Simulation summary

| Compound | Space group | System | Functional | Remark | Result |
|---|---|---|---|---|---|
| La4GaSb(100) | C2/c, #15 | film thickness 12.3 Å | rev-vdW-DF2 | - | density of states within about 0.2 eV of the Fermi level 1.311 states/eV per atom |
| TaW2 | P63/mmc | - | PET-OMat-S (machine-learned potential) | - | bulk modulus 235 GPa |
| BeGePAs | I212121 | Si substituting for P, 1 in 16 | DFT (PBEsol) | doubtful | substitution energy 1.47 eV |
| Ba4Sr4Ca5(100) | I4/m, #87 | film thickness 14.8 Å | HSE06 hybrid DFT | - | density of states within about 0.2 eV of the Fermi level 1.136 states/eV per atom |
| Co14AuNi12 | I4/mmm, #139 | - | r2SCAN meta-GGA | - | lattice constant a 7.426 Å; lattice constant c 10.66 Å |
| strontium orthostannate | Cmce, #64 | Cu(Sn), sublattice concentration 1/4 | r2SCAN meta-GGA | - | net spin moment of the cell 1 μB; largest spin moment on one atom 0.515 μB |
| magnesium orthosilicate | Cmc21, #36 | Ir(Mg) (4-fold site), sublattice concentration 1/12 | r2SCAN+rVV10 | - | net spin moment of the cell 1 μB; largest spin moment on one atom 0.573 μB |
| Y2PdGa7 | P-4m2 | neutral Ga-on-Y antisite, 30-atom cell, from the pure elements | DFT (PBEsol) | doubtful: the cell's symmetry or starting geometry may have kept it from a lower structure | defect formation energy 2.66 eV |
| LiSrBi(100) | Pnma, #62 | film thickness 4.0 Å | MVS | doubtful: the cells may differ in a second way, such as a distortion that only some of them made, so their differences needn't come from the stated change | calculated band gap 1.79 eV |
| In3Se2S2 | R3m, #160 | P(S) (site 1 of 2), sublattice concentration 1/8 | MACE-MPA-0 (machine-learned potential) | - | substitution energy 0.38 eV |
| YMnPt6 | P4/mmm, #123 | Cu(Pt) (next to 4 Mn and 8 Pt), sublattice concentration 1/24 | PET-OMat-S (machine-learned potential) | - | substitution energy 0.18 eV |
| Nb3MoCo8 | P3m1, #156 | - | r2SCAN meta-GGA | - | density of states within about 0.4 eV of the Fermi level 1.109 states/eV per atom; spin polarisation near the Fermi level -26.87 %; largest spin moment on one atom 1.822 μB |
| Au3Sb2 | Pbam | (010) surface, 12.6 Å film | DFT (PBEsol) | - | work function 4.56 eV |
| CoCu5Al(100) | I4mm, #107 | film thickness 3.9 Å | PBEsol+DMFT | - | largest lasting moment of a d shell in the paramagnet 1.780 μB; largest instantaneous moment of a d shell 1.934 μB |
| Pt3Ge4 | C2/m, #12 | - | SG4 | - | calculated band gap 0.00 eV |
| AlB2-type hafnium diboride | - | - | DFT (PBEsol) | - | density of states within about 0.4 eV of the Fermi level 0.092 states/eV per atom |
| Fe2Ge | - | slab cut parallel to the (110) plane, around 11 Å in thickness | DFT-LDA | - | calculated band gap 0.00 eV |
| B19 WIr | Pmma | - | r2SCAN meta-GGA | - | density of states within about 0.2 eV of the Fermi level 0.592 states/eV per atom; mean Fermi velocity 6.028 10⁵ m/s |
| La2GaAl5(010) | Amm2, #38 | film thickness 13.2 Å | N12 | doubtful: it includes the strain energy of another functional's geometry | surface energy 1.34 J/m² |
| TiV3 | Cmcm, #63 | - | DFT-LDA | - | density of states within about 0.2 eV of the Fermi level 1.687 states/eV per atom |
| Rh4NiZnIn2 | P4/mmm, #123 | Sn(In) (site 2 of 2), 25% Sn doping | HSE06 hybrid DFT | - | density of states within about 0.4 eV of the Fermi level 0.224 states/eV per atom; spin polarisation near the Fermi level -22.42 %; net spin moment of the cell 4.014 μB; largest spin moment on one atom 1.387 μB |
| MgZr2N | R3m, #160 | neutral O(i), 28 atoms/cell | vdW-DF | - | density of states within about 0.4 eV of the Fermi level 0.595 states/eV per atom |
| Cu2CdSnSSe3 | Cm, #8 | - | HSE06 hybrid DFT | doubtful | calculated widest gap near the Fermi level 0.819 eV |
| Ba2Au5Sb2As | P-4m2, #115 | - | MS0 | doubtful: it includes the strain energy of another functional's geometry | energy of formation -0.57 eV per atom |